TiIr in Cmmm; PBEsol+DMFT; largest paramagnetic-state d-shell local moment at long times 0.109 μB; largest instantaneous d-shell moment m_inst 1.567 μB; ratio of the quasiparticle effective mass to the band mass 1.116